Calculated properties

With PBEsol on HSE06 geometries, we obtain for nitrogen-site oxygen complexed with aluminum-site silicon in wurtzite aluminium nitride (charge +1, spin 1/2, about Cs symmetry, nucleus: Al with 1 O at 1.82 Å and 3 N at 1.86 to 1.89 Å, 3.35 Å from the atom with the most spin, mean of 2 alike) (remark: this charge is never the stable one) a quadrupole coupling eQVzz/h of ²⁷Al of 6.16 MHz and a net spin on the atom (in its Voronoi cell) of 0.011 electrons.
Calculations on aluminum-site calcium complexed with aluminum-site germanium in α-aluminum(III) oxide (space group No. 167) (charge -1, spin 1/2, about C3 symmetry, nucleus: Al with 6 O at 1.85 to 2.00 Å, 3.54 Å from the atom with the most spin, mean of 3 alike) with HSE06 (remark: this charge is never the stable one) yield a quadrupole coupling eQVzz/h of ²⁷Al of -3.88 MHz, a field-gradient asymmetry η of 0.65, a net spin on the atom (in its Voronoi cell) of 0.002 electrons, a net p spin on the atom (in its PAW sphere) of 0.001 electrons and a net d spin on the atom (in its PAW sphere) of 0.001 electrons.